Calculations on interstitial H (H$_{i}$) in ZnWN$_{2}$ [P6$_{3}$/mmc] with HSE06 yield a transition level ε(0/+1) measured from the VBM of 0.96 eV and a transition level ε(0/+1) measured down from the CBM of 0.00 eV. With r²SCAN+rVV10 with HSE06 band edges, we obtain for Li substituting for Mg (Li$_{Mg}$) in ordered Mg$_{0.25}$Cd$_{0.75}$S [P$\bar{4}$3m] (under the most favorable growth conditions for the defect) a defect formation energy of the +1 charge state for E$_{F}$ at the valence band edge of 0.87 eV, a defect formation energy of the 0 charge state for E$_{F}$ at the valence band edge of 1.20 eV and a defect formation energy of the -1 charge state for E$_{F}$ at the valence band edge of 1.70 eV. With r2SCAN, we obtain for the (101) surface of PbTi3O7 [P21/m] (ending in O over Ti) a direction-averaged surface stress (tensile positive) of 2.2 N/m. Calculations on the Lu-N pair (Lu$_{Hf}$–N$_{O}$) in m-HfO$_{2}$ with PBE0 (remark: the host may rearrange around Lu_Hf–N_O(+5); Lu_Hf–N_O(+5) may not be converged; N_O(+5) may not be converged) yield a binding energy E$_{b}$ (Lu$_{Hf}^{×}$ + N$_{O}^{•••••}$ → (Lu$_{Hf}$-N$_{O}$)$^{•••••}$, > 0 is attractive) of 1.23 eV. Calculations on N substituting for O (N$_{O}$) in orthorhombic BiTaO$_{4}$ (at (0.08, 0.1, 0.91) on a 8e lattice site) with HSE06 (remark: further charges may be stable) yield a transition level ε(−1/+3) measured from the VBM of 1.72 eV and a transition level ε(−1/+3) measured down from the CBM of 2.73 eV. With r2SCAN, we obtain for the (100) surface of CrCoPt2 [P4/mmm] (ending in CrPt over CoPt and, on the other side, ending in CoPt over CrPt) an average surface energy of 2.23 J m⁻² and a mean surface stress (f$_{xx}$ + f$_{yy}$)/2 (tension positive) of 1.9 N/m. With PBE0, we obtain for P substituting for Si (P$_{Si}$) in β-Si$_{3}$N$_{4}$ a transition level ε(−1/+1) measured from the VBM of 4.40 eV. Calculations on Th migration by the vacancy mechanism in ThO2 (fluorite-type, charge -4) with RPA+ on r²SCAN's orbitals (remark: not checked against measurements) yield a migration barrier for the shortest hop (3.96 Å) of 5.77 eV.